Simulation summary

Q: What does the study of a defect (r²SCAN, against HSE06's band edges) give for fluorine at an interstitial site in Ba₂AlNbO₆ (space group P6₃mc)?
A: The E_form (mid-gap Fermi level, growth conditions favoring the defect) is 3.56 eV and the E_f(F_i) at EF = E_VBM + Eg/2 with μ_F at its elemental value is -0.36 eV.